{"formula": "α-quartz SiO₂(101̄0) with 7.6 vicinal silanols per nm²", "case": "etch step (*O)3SiF + HCl(g) → (*O)2SiClF + *OH (HCl breaking the Si-O back bond), 1.31 nm² supercell", "xc": "HSE06-D3(BJ)//r²SCAN+rVV10 with a ωB97M-V cluster correction", "remark": "not checked against measurements", "adsorption energy before reaction (negative if bound) [eV]": -0.50, "reaction energy (from the separated reactants to the product) [eV]": 0.26}